Computed values

## HgPbSe₂ (P-4m2), on the lattice of HgPbS2
vdW-DF-cx results
calculated band-gap energy: 0.0 eV

## MoCo₂Pt (I4/mmm), at 7.5 GPa
DFT-PBEsol results
calculated band-gap energy: 0.0 eV

## C3H20Cl2N2O5Pt (P-1), at 0.5 GPa
GW (G0W0@r2SCAN) results
calculated band-gap energy: 4.7 eV

## trigonal BaSi₂ (P-3m1), -1% uniaxial strain along [1-100]
DFT-HSE06 results
calculated band-gap energy: 0.0 eV
experiment: unstrained BaSi2 (orthorhombic, BaSi2 type, Pnma): band gap = 1.3 eV (300 K, indirect; one of two listed values)